Calculated properties

reaction Ir(acac)(CO)* → Ir(acac)* + CO* on Ir(211), acac: acetylacetonate | optB88-vdW//rev-vdW-DF2 (remark: the same calculation in rev-vdW-DF2 missed its lab check) | reaction barrier measured from the adsorbed reactant 0.16 eV
CH3C(O)2CHC(CH3)O(a) → CH3C(O)2CHC(CH2)O(a) + H(a) on the Ru(10-11) facet | rev-vdW-DF2 (remark: this method missed its lab check) | reaction barrier measured from the adsorbed reactant 0.28 eV